Simulation summary

compound, symmetry, functional, remark, energy of mixing from KNaLi2Be4P4 and KNaLi2Be4Sb4 in the C2/m structure [meV/atom]
KNaLi2Be4Sb3P, Cm, PBEsol, doubtful: the cell and its end members may not have kept one structure, 19.32
KNaLi2Be4SbP3, Cm, PBE0, doubtful: it includes the strain energy of another functional's geometry, 37.62